According to r²SCAN+rVV10, tetragonal ISbSr (#129) has a theoretical density of 5.54 g/cc, a cohesive energy of 3.48 eV atom⁻¹ and an electronic DOS g(EF) of 0.166 per eV per atom.
According to r²SCAN+rVV10, orthorhombic zirconium diarsenide (ZrAs2) (#62) has a flat-surface solar absorptance of 48 %, a LSPR quality factor −ε′/ε″ (λ = 633 nm) of 0.00, a reflectivity at 633 nm of 49 %, a daylight transmittance at a film thickness of 10 nm of 19 % and a polarised reflectance contrast ΔR at 633 nm of 1 points.
According to linear response in PBEsol, rhombohedral PbSbTh2 (#166) has a dimensionless e-ph coupling constant of 0.26.
According to r²SCAN, for the best-conducting or the mean polarisation, Zr5Ga3 (P63/mcm) (remark: above a zero of ε1 at 0.53 eV that is too damped to count) has a first plasmon energy Ep (best-conducting or mean polarisation) of 16.20 eV.
According to HSE, orthorhombic AgNaO (#67) has a theoretical direct gap Eg^dir of 2.30 eV.
According to r²SCAN, tetragonal InNi2Sc2 (#127) has a mean atomic volume of 16.9 Å³ per atom.
According to PBEsol with the coupling to phonons, cubic TiZn7 (#225) has a linear specific heat coefficient of 18.63 mJ/(mol K²).
According to r²SCAN, alpha-OsP4 (P21/c) has an ε_inf of 15.07, a lowest optical phonon frequency at Γ of 141 cm^-1, a max. Gamma-point phonon frequency (incl. LO/TO splitting) of 532 cm^-1 and a 1/ε∞ − 1/ε_0 of 0.0154.
At the r²SCAN level, SrAlSiN3 (Cc) shows a heat of formation of -1.47 eV atom⁻¹.
According to r²SCAN+rVV10, hexagonal C4In2K (#191) has a mean atomic volume of 19.9 Å³ per atom.
According to r²SCAN+rVV10, CaBrCl (Pca21) has a theoretical density of 3.14 g/cc and a cohesive energy of 4.19 eV atom⁻¹.
At the HSE06+D3 level, monoclinic ordered HgI1.5Cl0.5 (#5) shows a magnetic moment of 0.00 Bohr magnetons per atom.